Computed values

Q: What does PET-OMat-S (machine-learned potential) give for LiPtIn$_2$ [Fm$\bar{3}$m]?
A: The bulk modulus is 84 GPa.

Task: estimate the PBEsol result for ordered Sc$_{0.6}$Al$_{0.4}$N [Immm].
Answer: bulk modulus 227 GPa

Q: What does LDA give for MoOs$_2$Al [Fm$\bar{3}$m]?
A: The bulk modulus is 311 GPa.

Task: estimate the PET-MAD-S 1.6 (machine-learned potential) result for ordered Hf$_{0.5}$Zr$_{0.5}$C [P4/mmm] (at the lattice parameters of HfTiC$_2$).
Answer: bulk modulus 330 GPa